* Th2TaOs5B2O2 [I4/mmm]: r²SCAN (remark: the magnetic order is undecided) net spin moment 0.04 μ_B/atom
* Sn2BiF [P3m1]: r2SCAN+rVV10 net spin moment 0.00 μ_B/atom
* CuAs2 [P21/c], gap: HSE06, wavelength: 589, thickness: 500: r²SCAN calculated Kane energy EP of the lowest direct interband transition 0.79 eV
* ordered Ga0.8Al0.2As [R3m]: r²SCAN G-modulus 47 GPa, modulus of elasticity in tension 116 GPa
* Co2Pd14S7(111) surface [P-43m]: r²SCAN surface energy per unit area 1.10 J m-2
* AcFeGe2 [Cmcm]: r²SCAN net spin moment 0.00 μ_B/atom
* Mg3MnNi3Rh [R-3m]: r²SCAN net spin moment 0.61 μ_B/atom
* ordered ZnSe0.5S0.5 [Pna2_1]: r2SCAN+rVV10 formation energy from the elements -0.89 eV atom⁻¹
* silver metasilicate (Ag2SiO3) [Cmc2_1], (100) surface: r²SCAN ionization energy 5.93 eV
* PtTiF7 [Ccce]: r2SCAN+rVV10 calculated direct band gap 0.64 eV
* Sn3Se5 [C2/m]: r2SCAN+rVV10 ρ 5.81 g/cc, energy relative to the most stable decomposition products 37 meV atom⁻¹, cohesive energy of the solid 3.40 eV atom⁻¹, density of states at the Fermi energy 0.32 per eV per atom
* Y3B [Cmcm]: r²SCAN ρ 4.51 g/cc, energy relative to the most stable decomposition products 96 meV atom⁻¹, cohesive energy of the solid 4.78 eV atom⁻¹, density of states at the Fermi energy 0.98 per eV per atom